DFT results

| Crystal | System | Method | Remark | Closest O-Si approach [Å] | net Bader charge of the O solute atom [e] | Voronoi cell volume of the O solute [Å³] |
|---|---|---|---|---|---|---|
| O at an interstitial site of the asymmetric 104° (2 -3 5)/(-1 0 -1) grain boundary in NiSi with the MnP structure | site ranked 111 of 156 from the most stable by a learned potential, 0.79 solute atoms per nm² | DFT (r2SCAN) | may depend on the cell's size | 1.73 | -1.58 | 9.3 |